At the r2SCAN level, La2GeN [Cmcm] shows a real part of the dielectric function at 633 nm of 6.0 and an imaginary part of the dielectric constant at a wavelength of 633 nm of 11.
At the r2SCAN+rVV10 level, Cu3LaTe3 [#148] shows an energy above the hull (EAH) of 74 meV per atom, a crystal binding energy relative to isolated atoms of 4.10 eV per atom, a crystal density of 6.78 g/cc and a spin-orbit-corrected formation energy per atom of -0.649 eV per atom.